DFT results

rev-vdW-DF2 run on a parallel bilayer of WS2 on MoS2 midway between AbA BcB and AbA CaC stacking, sites lettered from the bottom, anions in capitals, strained to a common lattice (remark: not checked against measurements; sensitive to the choice of valence shells) finished: total energy minus that of the AbA BcB stacking sequence = 15.27 meV per unit cell, d_int (distance between the layers' facing atomic planes) = 3.150 Å
HSE06-D3(BJ) on r2SCAN+rVV10 geometries run on a bilayer of WSSe (Se-W-S from the bottom) on MoSe2 midway between AbA BcB and AbA CaC stacking, sites lettered from the bottom, anions in capitals, strained to a common lattice (remark: not checked against measurements; sensitive to the layer spacing, which this method didn't relax) finished: total energy minus that of the AbA BcB stacking sequence = 25.58 meV per unit cell
rev-vdW-DF2 run on MoSe2 bilayer in the fully eclipsed AA configuration (AbA AbA), at +4% biaxial strain, sites lettered from the bottom, anions in capitals (remark: not checked against measurements; sensitive to the choice of valence shells) finished: total energy minus that of the AbA BcB stacking sequence = 90.58 meV per unit cell, d_int (distance between the layers' facing atomic planes) = 3.777 Å
optB86b-vdW run on a parallel bilayer of H-MoTe2 in AbA AbA stacking, at -4% biaxial strain, sites lettered from the bottom, anions in capitals (remark: not checked against measurements; sensitive to the choice of valence shells) finished: total energy minus that of the AbA BcB stacking sequence = 75.68 meV per unit cell, d_int (distance between the layers' facing atomic planes) = 4.173 Å
LDA run on bilayer of WSSe (S-W-Se from the bottom) midway between AbA BcB and AbA CaC stacking, sites lettered from the bottom, anions in capitals (remark: not checked against measurements) finished: total energy minus that of the AbA BcB stacking sequence = 22.77 meV per unit cell, d_int (distance between the layers' facing atomic planes) = 3.148 Å, Δφ (electrostatic potential in vacuum, above minus below) = 1308.1 mV
HSE06-D3(BJ) on r2SCAN+rVV10 geometries run on a bilayer of WSSe (S-W-Se from the bottom) on WSe2 in AbA AbA stacking, sites lettered from the bottom, anions in capitals, strained to a common lattice (remark: not checked against measurements; sensitive to the layer spacing, which this method didn't relax) finished: total energy minus that of the AbA BcB stacking sequence = 142.22 meV per unit cell
HSE06-D3(BJ) on r2SCAN+rVV10 geometries run on a bilayer of H-WSTe (Te-W-S from the bottom) on WSe2 midway between AbA BcB and AbA CaC stacking, sites lettered from the bottom, anions in capitals, strained to a common lattice (remark: not checked against measurements; sensitive to the layer spacing, which this method didn't relax) finished: total energy minus that of the AbA BcB stacking sequence = 21.81 meV per unit cell
LDA run on WSe2 bilayer in the fully eclipsed AA configuration (AbA AbA), at +2% biaxial strain, sites lettered from the bottom, anions in capitals (remark: not checked against measurements) finished: total energy minus that of the AbA BcB stacking sequence = 75.58 meV per unit cell, d_int (distance between the layers' facing atomic planes) = 3.809 Å
LDA run on bilayer of WSSe (Se-W-S from the bottom) on MoSSe (Se-Mo-S from the bottom) midway between AbA BcB and AbA CaC stacking, sites lettered from the bottom, anions in capitals, strained to a common lattice (remark: not checked against measurements) finished: total energy minus that of the AbA BcB stacking sequence = 13.28 meV per unit cell, d_int (distance between the layers' facing atomic planes) = 3.122 Å, Δφ (electrostatic potential in vacuum, above minus below) = -1276.3 mV
r2SCAN+rVV10 run on parallel bilayer of MoSe2 on WSe2 with its upper layer shifted 1/6 of the cell's long diagonal from AbA AbA stacking, sites lettered from the bottom, anions in capitals, strained to a common lattice, AbA BcB is at 1/3 (remark: not checked against measurements) finished: total energy minus that of the AbA BcB stacking sequence = 44.62 meV per unit cell, d_int (distance between the layers' facing atomic planes) = 3.616 Å, Δφ (electrostatic potential in vacuum, above minus below) = -31.4 mV